DFT results

DFT (r2SCAN) gives strontium azide (Sr(N$_{3}$)$_{2}$) (space group #11) a magnetization M of 0.00 Bohr magnetons per atom.
hybrid DFT (HSE06) predicts that the radium barium tungsten oxide RaBa$_{2}$WO$_{6}$ (space group #87) has a magnetization M of 0.00 Bohr magnetons per atom.
hybrid DFT (HSE06) predicts that LaCm$_{3}$O$_{6}$ (space group #156) has a computed E$_{gap}$ of 4.51 eV.
r2SCAN+U gives KFe2F6 (space group Imma) a magnetization M of 0.00 Bohr magnetons per atom.